compound, theory, remark, Allen–Feldman thermal conductivity κAF at room temperature [W/(m K)], thermal diffusivity D at room temperature [mm²/s]
amorphous Si95H5 at 2.404 g/cm³, r2SCAN+rVV10, a learned potential made the glass; this method failed its lab check; its conductivities tend to be low, 0.768, 0.437
Al28.2Si8.5Ba1.9O61.3 glass, r2SCAN+rVV10, a learned potential made the glass; this method failed its lab check; its conductivities tend to be low, 1.16, 0.536